{"formula": "a-InGaZnO4 obtained at a quenching rate of 3 K ps⁻¹", "case": "O atom (bonded to 2 In and 2 Zn; 2.51 Å from the defect) at an O vacancy (charge 0; the missing O was bonded to 2 In and 1 Zn; nearest metals In at 1.8 Å, In at 1.9 Å, Zn at 2.0 Å, Ga at 3.0 Å and Zn at 3.4 Å)", "xc": "r2SCAN", "remark": "not checked against measurements; a learned potential made the glass; with the core hole its sign may differ", "initial-state O 1s binding-energy shift (relative to its element's mean in the defect-free film) [eV]": -0.06, "initial-state O 1s binding-energy shift (relative to the same atom without the defect) [eV]": 0.25}